Calculated properties

Q: What does DFT-r2SCAN give for a (001) surface slab of Cu$_{3}$V$_{2}$O$_{8}$ (approx. thickness 12 Å, S instead of the outermost O)?
A: The average DOS within approximately ±0.2 eV of the Fermi level is 0.412 states/eV per atom, the spin polarisation near the Fermi level is -7.05 % and the largest local magnetic moment (spin contribution) is 0.609 μB.

Task: estimate the DFT-PBEsol result for the (100) tetragonal GdPt$_{2}$Ge$_{2}$ surface (#129) (t$_{film}$ = 8.5 Å).
Answer: average DOS within approximately ±0.2 eV of the Fermi level 0.573 states/eV per atom, spin polarisation near the Fermi level -28.60 % and largest local magnetic moment (spin contribution) 6.952 μB

Task: estimate the r2SCAN+SOC result for the (010) orthorhombic Ag$_{3}$SF$_{2}$ surface (#71) (t$_{film}$ = 4.9 Å).
Answer: average DOS within approximately ±0.2 eV of the Fermi level 0.246 states/eV per atom

Q: What does rev-vdW-DF2 give for a (110) film of YAg2In (about 10 Å thick)?
A: The average DOS within approximately ±0.2 eV of the Fermi level is 0.593 states/eV per atom.

Task: estimate the BLYP result for orthorhombic Co$_{3}$Si (#63).
Answer: average DOS within approximately ±0.2 eV of the Fermi level 0.701 states/eV per atom, spin polarisation near the Fermi level -34.62 % and largest local magnetic moment (spin contribution) 1.564 μB

Q: What does optPBE-vdW give for the (0001) rhombohedral Co$_{3}$Sn$_{4}$ surface (#166) (t$_{film}$ = 8.8 Å)?
A: The average DOS within approximately ±0.2 eV of the Fermi level is 0.760 states/eV per atom.

Q: What does DFT-r2SCAN give for TiTa4W5 (P4/mmm)?
A: The average DOS within approximately ±0.2 eV of the Fermi level is 0.896 states/eV per atom.

Task: estimate the vdW-DF result for the (110) tetragonal MgLaSi$_{2}$ surface (#141) (t$_{film}$ = 6.0 Å).
Answer: average DOS within approximately ±0.2 eV of the Fermi level 0.513 states/eV per atom

Q: What does r2SCAN+D3(BJ)-ATM give for the (10$\bar{1}$0) rhombohedral SrCa$_{2}$MgAu$_{4}$ surface (#166) (t$_{film}$ = 4.3 Å)?
A: The average DOS within approximately ±0.2 eV of the Fermi level is 0.514 states/eV per atom.

Task: estimate the DFT-r2SCAN result for the (100) orthorhombic Ti$_{2}$ZnAl$_{3}$ surface (#65) (t$_{film}$ = 7.7 Å).
Answer: average DOS within approximately ±0.2 eV of the Fermi level 0.534 states/eV per atom

Task: estimate the rev-vdW-DF2 result for a (110) surface slab of Ti$_{2}$CO (roughly 8 angstroms thick).
Answer: average DOS within approximately ±0.2 eV of the Fermi level 0.491 states/eV per atom

Q: What does DFT-HSE06 give for the (110) cubic TaRuCoGa surface (#216) (t$_{film}$ = 4.3 Å)?
A: The average DOS within approximately ±0.2 eV of the Fermi level is 0.298 states/eV per atom, the spin polarisation near the Fermi level is -23.49 % and the largest local magnetic moment (spin contribution) is 1.542 μB.